Calculated properties

formula & case & functional & remark & total electron-impact ionization cross section at 100 eV [Å²] & total electron-impact ionization cross section at 200 eV [Å²] & total electron-impact ionization cross section at 500 eV [Å²] & total electron-impact ionization cross section at 1000 eV [Å²] \\
\hline
gaseous SbCl2(OiPr) & name: dichloro(isopropoxo)antimony & binary-encounter-Bethe (BEB) theory on Hartree-Fock orbitals with an ωB97M-V threshold & not checked against measurements & 18.5 & 14.6 & 8.49 & 5.13 \\
gaseous GeF2Br & name: bromodifluorogermyl radical & binary-encounter-Bethe (BEB) theory on G0W0 levels//ωB97X-D3(BJ) & not checked against measurements & 8.86 & 7.30 & 4.44 & 2.73 \\
gaseous AuBr3 & name: gold tribromide & binary-encounter-Bethe (BEB) theory on G0W0 levels//ωB97X-D3(BJ) & not checked against measurements & 17.5 & 13.5 & 7.78 & 4.68 \\
gaseous GeCl3(dmae) & name: trichloro(2-dimethylaminoethoxy)germane & binary-encounter-Bethe (BEB) theory on G0W0 levels//ωB97X-D3(BJ) & not checked against measurements & 27.5 & 21.6 & 12.6 & 7.60 \\
gaseous TaCl4(OiPr) & name: tetrachloro(isopropoxo)tantalum & binary-encounter-Bethe (BEB) theory on G0W0 levels//ωB97X-D3(BJ) & not checked against measurements & 27.1 & 21.3 & 12.4 & 7.47 \\
gaseous GeEt3Cl & name: chlorotriethylgermane & binary-encounter-Bethe (BEB) theory on G0W0 levels//ωB97X-D3(BJ) & not checked against measurements & 24.4 & 18.8 & 10.8 & 6.47 \\
gaseous GaH3(CO) & name: carbonyltrihydridogallium & binary-encounter-Bethe (BEB) theory on G0W0 levels//ωB97X-D3(BJ) & not checked against measurements & 7.14 & 5.97 & 3.80 & 2.42 \\
gaseous TiCl4(OH2) & name: aquatetrachlorotitanium & binary-encounter-Bethe (BEB) theory on G0W0 levels//ωB97X-D3(BJ) & not checked against measurements & 18.9 & 14.9 & 8.69 & 5.25 \\
gaseous GeH2Et2 & name: diethylgermane & binary-encounter-Bethe (BEB) theory on G0W0 levels//ωB97X-D3(BJ) & not checked against measurements & 15.9 & 12.2 & 6.99 & 4.19 \\
gaseous EtOH & name: ethanol & binary-encounter-Bethe (BEB) theory on G0W0 levels//ωB97X-D3(BJ) & not checked against measurements & 7.80 & 6.35 & 3.80 & 2.32 \\